intermetallic Ag4In (I4/m, tetragonal), Li_Ag center, 25% Li substitution
functional: vdW-DF2
density of states within about 0.4 eV of the Fermi energy: 0.312 states/eV per atom

CuGaSn3O8 (Cm)
functional: v2-sregTM
density of states within about 0.4 eV of the Fermi energy: 0.383 states/eV per atom

Ta10Ga6N (P-31m), Ge substituting for Ga, 1 in 12
functional: r2SCAN meta-GGA
remark: doubtful: the average over energy may be far from the value at the Fermi level itself, and can even change the other way
density of states within about 0.4 eV of the Fermi energy: 0.348 states/eV per atom

intermetallic LaY2Ir7Cu2 (C2/m, monoclinic)
functional: r2SCAN+SOC
density of states within about 0.4 eV of the Fermi energy: 0.689 states/eV per atom

intermetallic CaZn4Al2 (I4/mmm, tetragonal)
functional: AM05
density of states within about 0.4 eV of the Fermi energy: 0.393 states/eV per atom

TiMoCN (P-3m1, trigonal)
functional: r2SCAN meta-GGA
density of states within about 0.4 eV of the Fermi energy: 0.497 states/eV per atom

full-Heusler MnCo<sub>2</sub>Ge, Y dopant on a Mn site, 1-in-8 replacement
functional: r2SCAN meta-GGA
density of states within about 0.4 eV of the Fermi energy: 0.393 states/eV per atom
spin polarisation near the Fermi level: 50.23 %
M_tot per cell: 36.21 Bohr magnetons
largest atomic spin magnetic moment: 3.376 Bohr magnetons

AuAl7 (Fm-3m)
functional: HSE12s+SOC
remark: doubtful
density of states within about 0.4 eV of the Fermi energy: 0.309 states/eV per atom

Ta2MoS5Se, neutral Ta vacancy in a sheet, 36-atom cell
functional: r2SCAN meta-GGA
remark: doubtful: the average over energy may be far from the value at the Fermi level itself, and can even change the other way
density of states within about 0.4 eV of the Fermi energy: 0.421 states/eV per atom

barium silver oxide Ba2AgO3 (Immm, orthorhombic)
functional: r2SCAN meta-GGA
density of states within about 0.4 eV of the Fermi energy: 0.113 states/eV per atom

intermetallic Mg4AuSn (R-3m, rhombohedral), Mn_Mg center (10-fold site), sublattice concentration 1/16
functional: r2SCAN+rVV10
density of states within about 0.4 eV of the Fermi energy: 0.371 states/eV per atom
spin polarisation near the Fermi level: -6.44 %
largest atomic spin magnetic moment: 4.398 Bohr magnetons

TiSnS3Se (Imm2, orthorhombic)
functional: HSE06 hybrid DFT
density of states within about 0.4 eV of the Fermi energy: 0.045 states/eV per atom

La5In2As (I4/mcm), Ge substituting for As, 1 in 4
functional: r2SCAN meta-GGA
density of states within about 0.4 eV of the Fermi energy: 0.869 states/eV per atom

HfZr4Zn3 (P4/mmm), Ta substituting for Zr (next to 4 Hf, 4 Zn and 4 Zr), 1 in 16
functional: HSE06 hybrid DFT
remark: doubtful: the cell may not be fully relaxed
density of states within about 0.4 eV of the Fermi energy: 0.606 states/eV per atom

Hf3TiSe6Te2 (P2/m, monoclinic)
functional: vdW-DF-cx
density of states within about 0.4 eV of the Fermi energy: 0.304 states/eV per atom

L21 TaCo2Al, As_Co center, sublattice concentration 1/16
functional: r2SCAN meta-GGA
density of states within about 0.4 eV of the Fermi energy: 0.238 states/eV per atom
spin polarisation near the Fermi level: 52.33 %
M_tot per cell: 17.28 Bohr magnetons
largest atomic spin magnetic moment: 1.310 Bohr magnetons